Simulation summary

Compound & Symmetry & Functional & Volume [Å^3/atom] \\
\hline
trigonal RbMgSbI$_6$ & P312, no. 149 & r2SCAN meta-GGA & 46.3 \\
monoclinic KAgSbCl$_6$ & C2, no. 5 & PET-MAD-S 1.6 (machine-learned potential) & 30.4 \\
orthorhombic KHg$_2$InSe$_4$ & I222, no. 23 & r2SCAN meta-GGA & 31.5 \\
orthorhombic TaW$_3$Mo$_4$ & Pmmm, no. 47 & HSE12s & 15.8 \\